First-principles data

| Formula | Space group | System | Functional | Remark | Result |
|---|---|---|---|---|---|
| SrFeAlO4 | I-4 | - | r2SCAN+U | - | vibrational contribution to the free energy at 50 K 69 meV per atom; vibrational contribution to the free energy at 100 K 66 meV per atom; vibrational contribution to the free energy at 200 K 55 meV per atom; vibrational contribution to the free energy at 298 K 36 meV per atom; vibrational contribution to the free energy at 600 K -57 meV per atom; vibrational contribution to the free energy at 1000 K -235 meV per atom |
| K3SbSe4 | R3c | - | r2SCAN+rVV10 and r2SCAN | - | ⟨ħω_LO⟩ 19 meV |
| Zn4Te3Se | P-43m | - | r2SCAN+rVV10 | - | average linear thermal expansion coefficient at 1000 K 8.8 ppm/°C; average linear thermal expansion coefficient at 1300 K 8.8 ppm/°C |
| Li2BaMg(PO4)2 | P-3 | free carriers (electrons) | HSE06 with spin–orbit coupling | - | peak relaxation-time-normalized power factor at 300 K 12 ×10¹⁰ W/(m K² s); peak relaxation-time-normalized power factor at 600 K 34 ×10¹⁰ W/(m K² s); peak relaxation-time-normalized power factor at 900 K 53 ×10¹⁰ W/(m K² s) |
| CuMn3Sn2S8 | R3m | - | r²SCAN | without LO-TO splitting | maximum zone-center phonon frequency (no LO-TO splitting) 353 cm-1 |
| hexagonal perovskite Ba3MgSb2O9 | - | 600 K | r²SCAN | - | 50% thermal conductivity accumulation frequency 62 cm-1; 90% thermal conductivity accumulation frequency 285 cm-1 |
| Sc2RuAl3 | P63/mmc | - | r²SCAN | - | 298 K rms displacement ⟨u_c²⟩^(1/2) of scandium atoms 0.074 angstrom; rms displacement of Sc perpendicular to c at 298 K 0.085 angstrom; 298 K rms displacement ⟨u_c²⟩^(1/2) of ruthenium atoms 0.053 angstrom; rms displacement of Ru perpendicular to c at 298 K 0.082 angstrom; 298 K rms displacement ⟨u_c²⟩^(1/2) of aluminum atoms 0.076 angstrom; rms displacement of Al perpendicular to c at 298 K 0.073 angstrom |
| Sr(OH)Cl | P6_3mc | - | r²SCAN | - | 298 K rms displacement ⟨u_c²⟩^(1/2) of chlorine atoms 0.114 angstrom; rms displacement of Cl perpendicular to c at 298 K 0.138 angstrom |
| FeSi-type PdAl | - | - | r²SCAN | - | vibrational contribution to the free energy at 50 K 38 meV per atom; vibrational contribution to the free energy at 100 K 36 meV per atom; vibrational contribution to the free energy at 200 K 21 meV per atom; vibrational contribution to the free energy at 298 K -4 meV per atom; vibrational contribution to the free energy at 600 K -122 meV per atom; vibrational contribution to the free energy at 1000 K -338 meV per atom |
| BiHP4O12 | P-1 | - | r²SCAN | - | εs 8.2 |
| Y3AlO6 | Cmc21 | - | r²SCAN | - | average self-force constant of Y 244 N/m; average self-force constant of Al 442 N/m; average self-force constant of O 202 N/m |
| spinel Er2MgSe4 | - | - | r2SCAN+rVV10 | - | vibrational contribution to the free energy at 50 K 26 meV per atom; vibrational contribution to the free energy at 100 K 21 meV per atom; vibrational contribution to the free energy at 200 K -2 meV per atom; vibrational contribution to the free energy at 298 K -37 meV per atom; vibrational contribution to the free energy at 600 K -185 meV per atom; vibrational contribution to the free energy at 1000 K -441 meV per atom |
| AgInGeSe4 | I-4 | free carriers (electrons) | r2SCAN with spin–orbit coupling | - | 900 K Seebeck coefficient when doped to 1e+18 carriers per cubic centimeter -446 uV/K; 900 K Seebeck coefficient when doped to 1e+19 carriers per cubic centimeter -256 uV/K; 900 K Seebeck coefficient when doped to 1e+20 carriers per cubic centimeter -118 uV/K |
| TlZr2(PO4)3 | R-3c | - | r²SCAN | - | computed SOC-corrected minimum direct gap 4.99 eV |
| LiTiP2O7 | P2_1 | - | r2SCAN+U and HSE06 | - | C44 61.2 GPa; C55 38.0 GPa; C66 61.3 GPa; C15 -24.1 GPa; C25 -27.2 GPa; C35 -24.0 GPa |
| Ba2SrIrO6 | C2/m | 300 K | r²SCAN | - | 50% quantile of the κL-weighted phonon frequency distribution for a 100 nm grain size 62 cm-1; 90% quantile of the κL-weighted phonon frequency distribution for a 100 nm grain size 264 cm-1 |
| BaMo2O4(PO4)2 | P21/c | - | r²SCAN | - | ω_max 1145 cm-1; highest LO phonon frequency at Γ 1137 cm-1; average phonon wavenumber 462 cm-1; Debye temperature ΘD based on the mean phonon frequency ⟨ω⟩ 886 K; width of the widest forbidden frequency range between phonon bands 253 cm-1; ZPE 85.9 meV per atom |
| SrGaAlSe4 | P4/nbm | - | r2SCAN+rVV10 | - | average self-force constant of Sr 56 N/m; average self-force constant of Ga 157 N/m; average self-force constant of Al 184 N/m; average self-force constant of Se 122 N/m |
| Nb2C | Pnma | - | r²SCAN | - | Tc assuming an effective Coulomb repulsion μ* of 0.10 0.00 K; Tc assuming an effective Coulomb repulsion μ* of 0.16 0.00 K |
| Ag2CdGeS4 | Pna2_1 | - | r²SCAN | - | rms vibrational amplitude of Ag in the a direction at 298 K 0.195 angstrom; RMS atomic displacement (Ag, b axis, 298 K) 0.192 angstrom; 298 K rms displacement ⟨u_c²⟩^(1/2) of silver atoms 0.175 angstrom; rms vibrational amplitude of Cd in the a direction at 298 K 0.140 angstrom; RMS atomic displacement (Cd, b axis, 298 K) 0.145 angstrom; 298 K rms displacement ⟨u_c²⟩^(1/2) of cadmium atoms 0.143 angstrom |
| Ba2SrTi3O9 | Cmm2 | free carriers (electrons) | HSE06 with spin–orbit coupling | - | 300 K Seebeck coefficient when doped to 1e+18 carriers per cubic centimeter -512 uV/K; 300 K Seebeck coefficient when doped to 1e+19 carriers per cubic centimeter -317 uV/K; 300 K Seebeck coefficient when doped to 1e+20 carriers per cubic centimeter -142 uV/K; 300 K Seebeck coefficient when doped to 1e+21 carriers per cubic centimeter -33 uV/K |
| ScGaMoO6 | P4_2nm | - | HSE | - | electronic part of the relative permittivity (εel) 5.14; refractive index n 2.27; linear birefringence 0.079; normal-incidence reflectance below the band gap 0.150; electronic dipole polarizability 13.7 Å³ per formula unit |
| InGa7As8 | F-43m | - | HSE06 with spin–orbit coupling | - | undoped Seebeck coefficient at 600 K in the density-of-states scattering model -818 uV/K; undoped Seebeck coefficient at 900 K in the density-of-states scattering model -536 uV/K |
| SrCaAl2Si2N6 | P1 | - | r²SCAN | signs depend on the cell's orientation | piezoelectric strain coefficient d21 0.7 pC/N; piezoelectric strain coefficient d22 -0.3 pC/N; piezoelectric strain coefficient d23 -1.3 pC/N; piezoelectric strain coefficient d24 0.0 pC/N; piezoelectric strain coefficient d25 3.2 pC/N; piezoelectric strain coefficient d26 -4.7 pC/N |